DFT results

Ti(HF)NF adsorbed on N/Ti-terminated TiN(100)
functional: rev-vdW-DF2
remark: some starts fell apart, so it may be short-lived
d_min(Ti–N), adsorbate Ti to surface N: 1.97 angstrom
shortest bond between an Ti atom of the adsorbate and an Ti atom of the surface: 2.76 angstrom
d_min(F–Ti), adsorbate F to surface Ti: 2.16 angstrom
d_min(N–Ti), adsorbate N to surface Ti: 1.84 angstrom
longest Ti-F bond length in the adsorbate: 2.21 angstrom
intra-adsorbate F–H bond length: 1.01 angstrom